First-principles data

Q: What does WC give for a thin (110)-oriented layer of PdRh (about 8 Å thick ({100} on the underlying cubic axes))?
A: The calculated band gap is 0.00 eV.

Task: estimate the AM05 result for Ag6BiSbSe6 in R3.
Answer: mean atomic volume 23.4 Å³/atom

Q: What does PBE give for the (010) face of ordered Si0.5Ge0.5 in Cm (6.0 Å film, hydrogen-capped)?
A: The ionization energy is 4.76 eV.

Q: What does PBE give for CaGe in Cmcm (remark: doubtful: it includes the strain energy of another functional's geometry)?
A: The formation energy from the elements is -0.62 eV per atom.

Task: estimate the HSE06@PBE result for Al8Te2Se3S3 in Cm.
Answer: calculated band gap 1.82 eV

Q: What does PBE give for Cs5Sr2Sb3 in I4/mmm?
A: The formation energy from the elements is -0.58 eV per atom.

Task: estimate the PBE0@PBE result for a free-standing 2D crystal of ZrSSe in P-3m1 (1 layer).
Answer: EA 4.38 eV

Q: What does HSEsol give for the (11-20) face of rhombohedral aluminium carbide (8.3 Å film)?
A: The calculated Eg^dir is 1.900 eV.

Q: What does PBE give for AgK3Se2O8 in P-3m1?
A: The density is 3.514 g/cm3, the mean nearest-neighbour distance is 1.958 Å, the unit-cell edge length a is 6.000 Å, the c lattice constant is 7.748 Å and the average distance between Se and its 4 nearest neighbours is 1.683 Å.

Task: estimate the LDA result for a chlorine atom occupying a sulfur lattice site (Cl_S) (site 3 of 3) in TiS3 (titanium trisulfide) in P21/m (under +0.75% of biaxial strain in the (001) plane, 16.7% Cl).
Answer: calculated occupied-unoccupied gap 0.000 eV

Q: What does rev-vdW-DF2 give for GeSb2Te4 (GST124) in R3m?
A: The mean atomic volume is 31.2 Å³/atom.

Q: What does PBE give for Hf5GeN8 in R-3m?
A: The mean atomic volume is 13.0 Å³/atom.

Q: What does PBEsol give for a neutral indium vacancy defect (v_In) in GaInO3 in R32 (40-atom cell)?
A: The total magnetization of the cell is 2.999 μ_B and the maximum site-projected spin moment is 0.394 μ_B.

Q: What does PBEsol give for a strontium atom occupying a barium lattice site (Sr_Ba) (13-fold site) in Sc2Ba3S6 in Fmmm (1 in 9)?
A: The substitutional energy is 0.42 eV.

Task: estimate the PBEsol result for Ga2AlInO6 in R3.
Answer: formation energy from the elements -2.15 eV per atom

Q: What does PBEsol give for a neutral scandium vacancy defect (v_Sc) in AlInScN3 in P-3m1 (48-atom cell) (remark: doubtful: the moment doesn't fit the electron count, so bands are partly filled on this k-mesh)?
A: The total magnetization of the cell is 1.554 μ_B and the maximum site-projected spin moment is 0.253 μ_B.